Simulation summary

r²SCAN run on LaPt₃Sn (P4mm, #99) finished: density of states at the Fermi level with spin-orbit coupling = 0.38 per eV per atom
r²SCAN run on Fe₂CoSn (F-43m, #216) finished: density of states at the Fermi level with spin-orbit coupling = 0.86 per eV per atom
r²SCAN run on Pd₇Pt₃ (C2/m, #12) finished: density of states at the Fermi level with spin-orbit coupling = 1.60 per eV per atom
r²SCAN run on Mg₃PtAg (Cmcm, #63) finished: density of states at the Fermi level with spin-orbit coupling = 0.32 per eV per atom
r²SCAN run on Pd₉AuAl₂ (P4/mmm, #123) finished: density of states at the Fermi level with spin-orbit coupling = 0.75 per eV per atom
r2SCAN+rVV10 run on Sn₃AsTeSe (P2₁/m, #11) finished: density of states at the Fermi level with spin-orbit coupling = 0.35 per eV per atom
r²SCAN run on La₅Ir₂AuIn₂ (P4/mbm, #127) finished: density of states at the Fermi level with spin-orbit coupling = 0.60 per eV per atom
r²SCAN run on HfGa₂Al (I-4m2, #119) finished: density of states at the Fermi level with spin-orbit coupling = 0.25 per eV per atom
r²SCAN run on MgHfCoRh (P4mm) finished: density of states at the Fermi level with spin-orbit coupling = 0.33 per eV per atom, cohesive energy E_c including the spin-orbit interaction = 4.92 eV atom⁻¹
r²SCAN run on Gd₃Os₂O₁₀ (P-1, #2) finished: density of states at the Fermi level with spin-orbit coupling = 0.21 per eV per atom
r²SCAN run on IrPt₂Cu (Cmmm, #65) finished: density of states at the Fermi level with spin-orbit coupling = 0.69 per eV per atom, cohesive energy E_c including the spin-orbit interaction = 5.22 eV atom⁻¹
r²SCAN run on LiPrSn₂ (Cmcm, #63) finished: density of states at the Fermi level with spin-orbit coupling = 0.26 per eV per atom
r2SCAN+rVV10 run on Sn₄AsTe₇ (P-3m1, #164) finished: density of states at the Fermi level with spin-orbit coupling = 0.38 per eV per atom
r²SCAN run on RuAuAl₂ (P4/mmm, #123) finished: density of states at the Fermi level with spin-orbit coupling = 0.26 per eV per atom
r²SCAN run on Sc₂PtS (Cmcm, #63) finished: density of states at the Fermi level with spin-orbit coupling = 0.48 per eV per atom, cohesive energy E_c including the spin-orbit interaction = 5.71 eV atom⁻¹
r²SCAN run on La₂Pd₄Sn₃Sb (P-4m2, #115) finished: density of states at the Fermi level with spin-orbit coupling = 0.58 per eV per atom